First-principles data

We ran revPBE on TlBiBr4 (space group Cmmm) and found that its mean electron mass is 0.39 m_e.

When GaCuPCl (space group I212121) ((001) plane strained biaxially by -0.5%) is calculated with GLLB-SC (remark: doubtful), the mean electron mass is 0.23 m_e.

When Cd3F2Br2Cl2 (space group Fmmm) (+1% [001] uniaxial strain) is calculated with DFT-PBE, the mean electron mass is 0.31 m_e.

When LiAlH4 (lithium aluminum hydride) (space group I41/a) (-1% [001] uniaxial strain) is calculated with DFT-PBE, the mean electron mass is 0.48 m_e.

When ZnCd2MgTe4 (space group P3m1) is calculated with DFT-PBE, the mean electron mass is 0.11 m_e.

We ran WC on HfSiC2 (space group R3m) (remark: doubtful) and found that its mean electron mass is 0.45 m_e.

When Al3Y2BN6 (space group P3m1) (constrained to the In2Al3BN6 lattice) is calculated with DFT-PBE, the mean electron mass is 1.59 m_e.

We ran rev-vdW-DF2 on ordered Sn0.25Ge0.75Se (space group Pm) (-1% [100] uniaxial strain) and found that its mean electron mass is 0.22 m_e.

We ran DFT-PBEsol on SiGe (space group P21/m) (+2.4% biaxial strain in the (001) plane, other dimensions held) (remark: doubtful: the gap is so narrow that the bands may be inverted) and found that its mean electron mass is 0.14 m_e.

We ran DFT-PBEsol on a sheet of In3AlGa2Se6 and found that its mean electron mass is 0.17 m_e.

We ran DFT-PBEsol on MgZn2O3 (space group C2/m) (+1.6% uniaxial strain along [100], other dimensions held) and found that its mean electron mass is 0.23 m_e.

When Al2LuLaO6 (space group P-3m1) is calculated with PBE+D3(BJ), the mean electron mass is 0.39 m_e.

When Cs2Tl2I3Cl3 (space group R3m) (-1% biaxial strain in the (0001) plane) is calculated with DFT-PBEsol, the mean electron mass is 0.21 m_e.

When NaAg3I4 (space group P-43m) is calculated with DFT-r2SCAN, the mean electron mass is 0.24 m_e.

We ran DFT-PBE on Pb2InNbO6 (lead indium niobate) (space group Amm2) ((100) plane strained biaxially by -2%) and found that its mean electron mass is 0.87 m_e.

We ran DFT (LDA) on MnTiSr2O6 (space group Fm-3m) (applied [001]–[110] shear of +1.8%) (remark: doubtful: the result may have an error that comes from the set-up or the analysis) and found that its mean electron mass is 0.51 m_e.

When SrO2 (strontium peroxide) (space group I4/mmm) is calculated with GLLB-SC, the mean electron mass is 1.19 m_e.

Experimentally, SnO2 (P42/mnm) has an electron mass of 0.3 m_e (density-of-states). When rutile SnO2 (space group P42/mnm) is calculated with WC, the mean electron mass is 0.18 m_e.

We ran DFT-PBEsol on AlScLa2O6 (space group P4/mmm) and found that its mean electron mass is 0.56 m_e.

When Ti3PbSr2O9 (space group P4/mmm) ((001) plane strained biaxially by +0.5%) is calculated with DFT-PBE (remark: doubtful: the result may have an error that comes from the set-up or the analysis), the mean electron mass is 0.64 m_e.

We ran LAK on GaAl2N3 (space group C222) and found that its mean electron mass is 0.31 m_e.

When α-GaPO4 (space group P3121) (+1.5% biaxial strain in the (0001) plane) is calculated with DFT-PBE (remark: doubtful: the differences between the cells may be largely numerical noise or rounding), the mean electron mass is 0.52 m_e.

We ran AM05 on CsNbO3 (space group Amm2) and found that its mean electron mass is 1.44 m_e.

When a 2D form of ordered W0.5Mo0.5Se2 (biaxial strain ε∥ = +1%) is calculated with DFT-PBE, the mean electron mass is 0.42 m_e.